Simulation summary

When Sc3Zr5Si [Fmm2] is calculated with optB88-vdW, the density of states within about 0.4 eV of the Fermi level is 1.278 states/eV per atom.
We ran DFT-PBEsol on VMoB2 [Pmc21] and found that its volume is 10 Å³ per atom.
When BaSrZr2O6 [Imm2] is calculated with DFT-PBEsol, the mean electron mass is 0.65 electron masses.
When a neutral N interstitial in NbAu2Zn3 [P4/mmm] (24-atom cell, from the pure elements) is calculated with DFT (r2SCAN), the defect formation energy is -0.5 eV.